PBEsol gives Li6TeO6 in No. 148 a mean distance from the Te site to its 6 nearest neighbours of 1.952 Å.
PBEsol predicts that BaPb3S4 in No. 65 has a volume of 27.2 Å³ per atom.
r²SCAN+rVV10 gives TaMoNiAl in No. 216 a formation energy of -0.17 eV per atom.
r2SCAN gives CoIn2TiO6 in No. 146 a volume of 11.5 Å³ per atom.
PBEsol predicts that LaYAl2O6 in No. 44 has a mean electron effective mass of 0.78 electron masses.
PBEsol gives K3SeO4F in No. 140 (shear strain of +2.25% between the [100] and [001] directions) (remark: doubtful) a hole mass (harmonic mean over directions) of 2.945 m_e.
LDA gives Sr2CuWO6 in No. 87 a density of states within about 0.2 eV of the Fermi level of 0.316 states/eV per atom.
WC predicts that V5Ta in No. 189 has a density of states within about 0.2 eV of the Fermi level of 1.626 states/eV per atom.
PET-MAD-S 1.6 (machine-learned potential) predicts that YZn2Al in No. 194 has an elastic constant C44 of 51.78 GPa, a Poisson's ratio (Hill average) of 0.253, a longitudinal speed of sound in a polycrystal of 4.864 km/s, a transverse speed of sound in a polycrystal of 2.798 km/s and an elastic Debye temperature of 346.3 K.
r2SCAN predicts that IrPt2Si4 in No. 12 (using the IrPt2Ge4 cell parameters) has a theoretical band gap of 0.00 eV.
GAM gives Hg3SSe2 in No. 156 a volume of 31.3 Å³ per atom.
r2SCAN gives NaGaAsH in No. 186 an elastic Debye temperature of 335.5 K.
Measurements on Cu2Te (phase not stated) find a formation enthalpy of -10 kcal/mol (298 K). r²SCAN+D3(BJ) predicts that Cu2Te in No. 12 has a formation energy of -0.03 eV per atom.
MS-PBEl gives TiS in No. 187 a density of states within about 0.2 eV of the Fermi level of 0.157 states/eV per atom and a mean Fermi velocity of 2.453 10⁵ m/s.
DD-RSH-CAM gives ZrTiNi2Si2 in No. 115 a theoretical smallest direct gap of 0.595 eV.
HSE06 gives LaY3Ag2 in No. 123 (+3.6% strain along [110], no Poisson relaxation) a density of states within about 0.2 eV of the Fermi level of 0.945 states/eV per atom, an energy relative to the unstrained cell of 8.798 meV/atom and a uniaxial stress, positive in tension of 2.708 GPa.
LDA gives Bi3SbTe6 in No. 160 (remark: doubtful: it includes the strain energy of another functional's geometry) a formation energy of -0.18 eV per atom.
rVV10 gives Sn2SSe3 in No. 8 (Cm chemical order, 50% hetero-pairs) a volume of 32.0 Å³ per atom.
r²SCAN+D3(BJ) predicts that ZrSe3 in Cmcm (on the lattice of TiSe3) has a mean distance to the nearest neighbour of 2.538 Å and a mean distance from the Zr site to its 8 nearest neighbours of 2.726 Å.
r²SCAN+rVV10 gives Pb2SeTe in No. 31 a formation energy of -0.56 eV per atom.
PBEsol predicts that HgGeBi2 in No. 122 (+1.6% [110] uniaxial strain) has a density of states within about 0.2 eV of the Fermi level of 0.190 states/eV per atom, an energy relative to the unstrained cell of 1.055 meV/atom and a uniaxial stress, positive in tension of 0.582 GPa.
rev-vdW-DF2 predicts that Sc2ZnGeO5 in No. 156 has a volume of 12.3 Å³ per atom.
HSE06 gives MgZnSe2 in No. 160 a lattice constant a of 4.114 Å, a lattice constant c of 40.49 Å, a density of 4.157 g/cm³, a mean distance to the nearest neighbour of 2.502 Å, a shortest distance from Zn to its first shell of neighbours of 2.467 Å and a longest distance from Zn to its first shell of neighbours of 2.505 Å.
BEEF-vdW gives TaNiB in No. 63 (at 2 gigapascals) a density of states within about 0.2 eV of the Fermi level of 0.354 states/eV per atom.